Computed values

1. PbK2Br6 (P4/mnc): PBE+D3(BJ) (remark: doubtful: it includes the strain energy of another functional's geometry) enthalpy of formation -1.3 eV atom⁻¹
2. ZnSiN2 (P3m1), under uniaxial strain of -1% in the [0001] direction: GGA-PBEsol strain energy 1.242 meV/atom, uniaxial stress (+ tensile, − compressive) -3.675 GPa
3. MoFe2Al (I4/mmm), +1.5% biaxial strain in the (001) plane: GGA-PBEsol N(E) within ~0.4 eV of EF 0.678 states/eV per atom, largest single-site spin moment (m_max) 1.081 Bohr magnetons, strain energy 6.052 meV/atom, mean biaxial stress (tension positive) 5.544 GPa
4. Ti2Sn2S7Se (P3m1): PET-MAD-S 1.6 (machine-learned potential) (remark: doubtful: it includes the strain energy of another functional's geometry) enthalpy of formation -0.7 eV atom⁻¹
5. Ge2Bi2Te5 (R3m): rev-vdW-DF2 computed minimum direct energy gap 0.348 eV
6. Nb2SnNiO8 (C2/m): PBE+U largest single-site spin moment (m_max) 1.812 Bohr magnetons, directional harmonic mean hole mass ⟨1/mh*⟩⁻¹ 1.465 m0
7. NiO, two-dimensional crystal, biaxially strained in plane by +0.75%: r²SCAN workfunction 4.9 eV
8. Zn3Mg5O8 (R3m): rigid-ion Morse (force field) V/N 9 Å3/atom
9. CdZnSn2O6 (R3): WC directional harmonic mean hole mass ⟨1/mh*⟩⁻¹ 2.548 m0
10. Hf2Zr2S3Se5 (P3m1), +3% biaxial strain in the (0001) plane: LDA (remark: doubtful: the gap is so narrow that the bands may be inverted) directional harmonic mean hole mass ⟨1/mh*⟩⁻¹ 0.511 m0
11. TaMoSe4 (P2/m): rev-vdW-DF2 V/N 21 Å3/atom
12. buetschliite (CaK2C2O6): vdW-DF-cx directional harmonic mean hole mass ⟨1/mh*⟩⁻¹ 2.226 m0
13. SnMg4N4 (P-43m): HSEsol computed minimum direct energy gap 1.957 eV
14. anatase TiO2 (I41/amd): HSEsol computed E_gap 3.5 eV; vs expt.: band gap = 3.21 eV (anatase)
15. Zr5Hf2N7 (C2/m), under biaxial strain of +2.4% in the (010) plane: LDA N(E) within ~0.4 eV of EF 0.318 states/eV per atom
16. ZnMgO2 (P-3m1), under uniaxial strain of +1.2% in the [11-20] direction: r²SCAN softest optical mode frequency at q = 0 (negative if unstable) 81.34 cm-1
17. FeNiB2 (Amm2): GGA-PBEsol enthalpy of formation -0.4 eV atom⁻¹
18. ZnCu3NiCo3 (P-6m2): MACE-MPA-0 (machine-learned potential) Voigt–Reuss–Hill shear modulus 60.12 GPa, modulus of elasticity (Hill average) 160.4 GPa, second-order elastic constant C11 258.8 GPa, second-order elastic constant C12 140.0 GPa, second-order elastic constant C13 89.21 GPa, second-order elastic constant C33 294.2 GPa
19. GaInP2 (P4/mmm): GGA-PBE enthalpy of formation 0.2 eV atom⁻¹
20. TiHfSr2O6 (I4/m): GGA-PBEsol mass density 6.551 g/cm^3, mean nearest-neighbour distance 2.098 Å, length of lattice vector a 5.601 Å, lattice parameter c 8.042 Å, average of the 6 shortest interatomic distances from the Ti site 1.961 Å
21. Ge3Si (R3m): GGA-PBEsol softest optical mode frequency at q = 0 (negative if unstable) 64.60 cm-1
22. AlGaSc2N4 (P4/mmm): vdW-DF-cx bulk modulus B 207 GPa
23. Pt2GeSi (Pmma), under biaxial strain of -1% in the (001) plane: PET-OMAD-S (machine-learned potential) V/N 15 Å3/atom
24. 4H-SiC (P63mc), under biaxial strain of +4.5% in the (0001) plane: HSE06@PBE computed minimum direct energy gap 4.065 eV; vs expt.: unstrained SiC (3C, F-43m): smallest direct gap = 6.0 eV (298 K)